First-principles data

compound, symmetry, method, remark, formation energy per atom [eV/atom]
rhombohedral BiAgTe2, R-3m, PET-OMAD-S (machine-learned potential), -, -0.1
Be3HgS4, P-43m, DFT-PBEsol, -, -0.8
tetragonal InScLaN3, I4mm, optB88-vdW, doubtful: it includes the strain energy of another functional's geometry, -1.1
tetragonal AlRu2Mo, P4/mmm, DFT-PBE, -, -0.3
InBN2, P-4m2, PET-OMat-S (machine-learned potential), -, 0.0
B2 MgLu, -, PET-OMAD-S (machine-learned potential), -, 0.0
half-Heusler MgLiN, -, r2SCAN+D3(BJ), -, -0.8
Mo2AsP, P-6m2, DFT (LDA), -, -0.5
trigonal VWC2, P-3m1, LDA+SOC, -, -0.1
rhombohedral Ba2NBr, R-3m, DFT-r2SCAN, -, -1.5
orthorhombic AlCuPt, Imm2, DFT-r2SCAN, doubtful: it includes the strain energy of another functional's geometry, -0.6
tetragonal PbSiGe2, P-4m2, PET-OMAD-S (machine-learned potential), -, 0.2
tetragonal Ru2AgNi, P4/mmm, DFT-r2SCAN, -, 0.5
rhombohedral MoTaN, R3m, DFT-PBEsol, -, -0.6
trigonal MoTiC, P3m1, DFT-r2SCAN, -, -0.6
hexagonal SnAuLi, P6_3/mmc, r2SCAN+rVV10, -, -0.4